Computed values

When CdHgZn6Se8 (Cm) is calculated with DFT-PBE, the mean separation ⟨d⟩ between cadmium and its 4 closest neighbors is 2.636 Å and the mean separation ⟨d⟩ between mercury and its 4 closest neighbors is 2.659 Å.
When the (010) surface of TiNbB2 (Amm2) (4.9 Å film) is calculated with DFT-PBE, the mean NN distance is 2.038 Å, the separation of the film's two opposite outermost atomic planes is 3.151 Å and the shortest interatomic distance is 1.742 Å.
When Hg4S2SeTe (Cm) is calculated with MACE-MPA-0 (machine-learned potential) (remark: without LO-TO splitting), the top zone-centre optical mode is 224 1/cm.
When a neutral Fe vacancy defect in MgGeFe4O8 (F-43m) (28-atom cell, from the pure elements) is calculated with DFT-PBEsol (remark: doubtful), the formation energy is 1.32 eV.
We ran rev-vdW-DF2 on a free-standing 2D crystal of SnBiSbS4 (R3m) (1 layer) and found that its cleavage energy is 0.30 J/m2.
When a neutral As vacancy defect (site 1 of 3) in In3Ga3PAs5 (Pmm2) (24-atom cell, from the pure elements) is calculated with DFT-PBEsol (remark: doubtful), the formation energy is 2.33 eV.
We ran DFT-PBEsol on CuPt-ordered GaAlAs2(11-20) surface (4.0 Å film) and found that its calculated direct band gap is 1.828 eV.
When AgAl(0 0 1) surface (I41/amd) (10.5 Å film) is calculated with DFT-r2SCAN, the WF is 4.57 eV.
When a neutral Cl vacancy defect (5-fold site) in Suzuki phase Na6MnCl8 (30-atom cell, from the pure elements) is calculated with DFT-PBEsol, the formation energy is 4.08 eV.
When a neutral native O interstitial in MnP2O6 (manganese(II) metaphosphate) (P-31m) (27-atom cell) is calculated with DFT-PBE, the M_tot per cell is 15 μB and the largest local magnetic moment (spin contribution) is 4.910 μB.
We ran DFT (LDA) on GeSiO4(1 1 0) surface (C2221) (10.2 Å film) and found that its electron affinity is 4.29 eV.
We ran optB86b-vdW on Cs on the K site in KBi2 (Fd-3m) (1 in 8) (remark: doubtful: it includes the strain energy of another functional's geometry) and found that its substitution energy E_sub is -0.10 eV.
When WAu7 (Im-3m) is calculated with DFT-PBE, the average volume per atom is 17.7 Å^3/atom.
When Zn4Si3GeN8 (P1) is calculated with DFT-PBE, the average volume per atom is 11.4 Å^3/atom.
We ran DFT-r2SCAN on a slab model of the (111) surface of SrH2 (strontium dihydride) (about 10 Å thick, with Br for the outermost H) and found that its calculated direct band gap is 3.682 eV.
When neutral Sb on the Se site (3-fold site) in a sheet of Sb2Se3 (diantimony triselenide) (35-atom cell, Se-rich) is calculated with DFT-r2SCAN (remark: doubtful: it includes the strain energy of another functional's geometry), the formation energy is 1.82 eV.
We ran DFT (LDA) on a free-standing 2D crystal of C (carbon) and found that its average in-plane Young's modulus of the sheet is 218.1 N/m.
We ran PET-OMAD-S (machine-learned potential) on SnSi2Ge3 (P3m1) (remark: without LO-TO splitting) and found that its top zone-centre optical mode is 381 1/cm.
When Zn3SeTe2 (P3m1) is calculated with DFT-r2SCAN, the average volume per atom is 26.6 Å^3/atom.
We ran DFT (LDA) on Hf2CN(10-10) surface (P-3m1) (5.5 Å film) (remark: doubtful: it includes the strain energy of another functional's geometry) and found that its E_surf is 3.01 J/m2.
When a neutral Cu-on-Ca antisite in CaCu5 (P6/mmm) (36-atom cell) is calculated with DFT-PBE, the average DOS within approximately ±0.4 eV of the Fermi level is 0.381 states/eV per atom.
When a free-standing 2D crystal of In10AlGaTe12 is calculated with DFT (LDA) (remark: doubtful), the electron affinity is 4.26 eV.
We ran DFT-PBEsol on MgZn2O3 (Cm) and found that its length of lattice vector a is 11.78 Å, its unit-cell parameter b is 3.259 Å and its unit-cell parameter c is 7.643 Å.
When InAl2SbAs2(1 0 0) surface (Imm2) (4.2 Å film) is calculated with DFT-r2SCAN, the mean NN distance is 2.462 Å, the separation of the film's two opposite outermost atomic planes is 3.199 Å and the shortest interatomic distance is 2.378 Å.